| Formula | Symmetry | Case | Theory | Remark | Result |
|---|---|---|---|---|---|
| the gas-phase dissociation AlMe2(NiPr2)⁺ → AlMe2 + NiPr2⁺ (rearranged) | - | - | ωB97M-V//ωB97X-D3(BJ) | not checked against measurements | dissociation energy at 0 K 1.44 eV |
| disilicon dinitride oxide | - | Si primary knock-on atom (PKA), sinoite structure, axes c < b < a, bonded to 3 N and 1 O, 200-atom cell at 0 K, kicked about 3° off [001], 12° from pointing at a bonded neighbour, on a line that passes 0.2 Å from the Si atom 4.8 Å ahead, one trajectory after a recoil of 22.6 eV | r²SCAN molecular dynamics | - | distance of the struck atom from its site (at 3.61 fs) 0.43 Å; distance of the struck atom from its site (at 5.45 fs) 0.60 Å; distance of the struck atom from its site (at 7.49 fs) 0.73 Å; distance of the struck atom from its site (at 11.2 fs) 0.85 Å; distance of the struck atom from its site (at 16.95 fs) 0.94 Å; distance of the struck atom from its site (at 25.17 fs) 0.97 Å |
| 4H-silicon carbide | - | C_{Si}–F_{C} center, 4H polytype, charge +2, spin 1/2, on the hexagonal site of Si and the quasi-cubic site of C, about Cs symmetry, nucleus: Si with 4 C at 1.87 to 1.92 Å, 2.69 Å from the atom with the most spin, mean of 2 alike | DD-PBE0 on HSE06 geometries | - | net spin on the atom (in its Voronoi cell) 0.038 electrons |
| amorphous In2O3 | - | In atom (bonded to 6 O; 2.34 Å from the defect) at interstitial H (charge -1; as a hydroxyl; nearest metals In at 2.3 Å, In at 2.7 Å, In at 2.7 Å, In at 2.8 Å and In at 3.1 Å) | LAK on r²SCAN geometries | such values missed their lab check, which had only other elements; a learned potential made the glass; it may ionize in a larger cell; metals trap two of the electrons, and in HSE06 such forms are almost never as stable as charge +1; includes a lasting rearrangement of the glass | quadrupole coupling C_Q of ¹¹⁵In 82 MHz |
| amorphous Ga-Zn oxide (Ga:Zn = 5:1) | - | O atom (bonded to 2 Ga and 1 Zn; 3.39 Å from the defect) at an O vacancy holding two H (charge 0; as two H on metals; the missing O was bonded to 3 Ga; nearest metals Ga at 1.7 Å, Ga at 1.9 Å, Ga at 2.3 Å, Ga at 3.3 Å and Ga at 3.4 Å) | r2SCAN | such values missed their lab check; a learned potential made the glass | quadrupole coupling C_Q of ¹⁷O 5.65 MHz; field-gradient asymmetry η 0.43 |
| alpha-quartz SiO2 | P3221 | C on O's site next to interstitial K, charge 0, spin 1/2, about C1 symmetry, nucleus: Si with 3 O at 1.60 to 1.64 Å and 1 C at 1.84 Å, 1.84 Å from the atom with the most spin | DD-PBE0 on HSE06 geometries | the isotropic part lacks core polarization | isotropic ²⁹Si hyperfine coupling a 45.5 MHz; axial ²⁹Si hyperfine coupling b (A∥ = a + 2b) -1.33 MHz |
| SnF4(001) | - | ligand transfer F* + HCl → Cl* + HF, which hands Cl to a top Sn atom (originally bonded to 6 F), 1.65 nm² cell | r²SCAN+rVV10 | not checked against measurements | adsorption energy before reaction (negative if bound) -0.28 eV; reaction energy (from the separated reactants to the separated products) -0.30 eV |
| gaseous Se(NH2)(OtBu) | - | name: amido(tert-butoxo)selenium | r²SCAN-D4//ωB97X-D3(BJ) | not checked against measurements | vertical ionization energy 8.23 eV; adiabatic ionization energy 7.60 eV; adiabatic electron affinity 0.46 eV; anion vertical detachment energy 2.01 eV |
| HI(ads) on NiAl(100) with Al termination | - | - | optB88-vdW//rev-vdW-DF2 | the same calculation in rev-vdW-DF2 missed its lab check on binding energies; some starts fell apart, so it may be short-lived | harmonic free energy of adsorption at 10 Pa (200 °C) 0.67 eV; harmonic free energy of adsorption at 10 Pa (300 °C) 0.87 eV; harmonic free energy of adsorption at 10 Pa (400 °C) 1.07 eV |
| CHF3 on fluorinated anatase TiO2(101) (5.2 terminal and 5.2 bridging F per nm²) | - | coverage 0.86 per nm², intact | HSE06-D3//r²SCAN+rVV10 | not checked against measurements | adsorption energy (negative if bound) -0.20 eV |
| c-silicon | - | In_{Si}–Ni_{i} center, charge 0, spin 1/2, about Cs symmetry, nucleus: Si with 3 Si at 2.33 to 2.35 Å, 1 Ni at 2.35 Å and 1 In at 2.68 Å, 2.35 Å from the atom with the most spin, mean of 2 alike | HSE06 | the isotropic part lacks core polarization | isotropic ²⁹Si hyperfine coupling a -5.77 MHz; axial ²⁹Si hyperfine coupling b (A∥ = a + 2b) -11.8 MHz |
| polar orthorhombic HfO2 (No. 29) with 3.12% of the anions replaced by N and 1.56% of the O sites vacant to balance charge | - | clamped to the polar phase's (111) plane at -2% biaxial strain, in its own lowest orientation, Hf32O61N2 cell | r2SCAN | not checked against measurements | shortest edge of the pseudocubic cell 5.008 Å; middle edge of the pseudocubic cell 5.037 Å; longest edge of the pseudocubic cell 5.206 Å |